First-principles data

the gas-phase ion-pair formation e⁻ + GaMe3 → GaMe2⁺ + CH3⁻ + e⁻
functional: PBE0-D3(BJ)//ωB97X-D3(BJ)
remark: not checked against measurements
thermochemical threshold at 0 K: 9.11 eV

dissociative attachment of a free electron to an isolated IO molecule producing O and I⁻
functional: ωB97M-V//ωB97X-D3(BJ)
remark: not checked against measurements
thermochemical threshold at 0 K: -0.77 eV

electron-induced dipolar dissociation of gaseous SbFBr into F⁻ and SbBr⁺
functional: r2SCAN-D4//ωB97X-D3(BJ)
remark: not checked against measurements
thermochemical threshold at 0 K: 9.36 eV

gas-phase dissociative ionization e⁻ + SiF3(NMe2) → SiF2(NMe2)⁺ + F + 2 e⁻
functional: CCSD(T)//ωB97X-D3(BJ)
remark: not checked against measurements
thermochemical threshold at 0 K: 14.09 eV

gas-phase ion-pair formation e⁻ + AlH(vinyl) → AlH⁺ + C2H3⁻ + e⁻
functional: B2GP-PLYP-D3(BJ)//ωB97X-D3(BJ)
remark: not checked against measurements
thermochemical threshold at 0 K: 9.89 eV

dissociative electron ionisation of an isolated TaCl$_2$Br molecule giving neutral TaClBr, Cl⁺ and 2 outgoing electrons
functional: ωB97M-V//ωB97X-D3(BJ)
remark: not checked against measurements; a ground state's spin is unsure
thermochemical threshold at 0 K: 17.78 eV

gas-phase dissociative electron attachment e⁻ + GeMe3(OCH2CF3) → GeMe2(OCH2CF3)⁻ + CH3
functional: PBE0-D3(BJ)//ωB97X-D3(BJ)
remark: not checked against measurements
thermochemical threshold at 0 K: 1.49 eV

gas-phase ion-pair formation e⁻ + Hf(OMe)4(PH3) → Hf(OMe)4⁻ + PH3⁺ + e⁻
functional: ωB97M-V//ωB97X-D3(BJ)
remark: not checked against measurements
thermochemical threshold at 0 K: 10.70 eV

the gas-phase ion-pair formation e⁻ + TiClBr → TiCl⁺ + Br⁻ + e⁻
functional: B2GP-PLYP-D3(BJ)//ωB97X-D3(BJ)
remark: not checked against measurements
thermochemical threshold at 0 K: 8.16 eV

gas-phase dissociative ionization e⁻ + GaMe2(NMe2) → GaMe2 + NMe2⁺ + 2 e⁻
functional: PBE0-D3(BJ)//ωB97X-D3(BJ)
remark: not checked against measurements; a ground state's spin is unsure; the ion is taken intact, though it has a lower isomer
thermochemical threshold at 0 K: 11.95 eV

the gas-phase dissociative ionization e⁻ + PH2(NH2) → PH2 + NH2⁺ + 2 e⁻
functional: B2GP-PLYP-D3(BJ)//ωB97X-D3(BJ)
remark: not checked against measurements
thermochemical threshold at 0 K: 14.21 eV

electron-induced dipolar dissociation of gaseous C$_2$F$_5$Br into F⁻ and CF$_3$CFBr⁺, parent molecule: bromopentafluoroethane
functional: ωB97M-V//ωB97X-D3(BJ)
remark: not checked against measurements
thermochemical threshold at 0 K: 10.39 eV

gas-phase DEA pathway of SnCl$_2$(OH$_2$) with SnCl$_2$⁻ as the ionic fragment and H$_2$O as the neutral fragment
functional: r2SCAN-D4//ωB97X-D3(BJ)
remark: not checked against measurements
thermochemical threshold at 0 K: -0.97 eV

gas-phase ion-pair formation e⁻ + WEtCl5 → WEtCl4⁺ + Cl⁻ + e⁻
functional: r2SCAN-D4//ωB97X-D3(BJ)
remark: not checked against measurements
thermochemical threshold at 0 K: 6.44 eV

the gas-phase dissociative electron attachment e⁻ + InClI → InI⁻ + Cl
functional: r2SCAN-D4//ωB97X-D3(BJ)
remark: not checked against measurements
thermochemical threshold at 0 K: 1.44 eV

gas-phase dissociative ionization e⁻ + tBuCOOH → CH3C(CH2)(CH3)C(O)OH⁺ (rearranged) + H + 2 e⁻, parent molecule: pivalic acid
functional: CCSD(T)//ωB97X-D3(BJ)
thermochemical threshold at 0 K: 11.21 eV